| Crystal | Space group | System | Functional | Remark | Highest Γ-point phonon frequency [cm^-1] |
|---|---|---|---|---|---|
| AsGePZn | R3m, no. 160 | at 2 GPa | r2SCAN | without LO-TO splitting | 390 |